Simulation summary

Formula; Space group; Method; Bulk modulus [GPa]
Sc8RhGa2; C2/m; DFT (r2SCAN); 74
BaO₈RuV₂; C2/m; DFT (r2SCAN); 56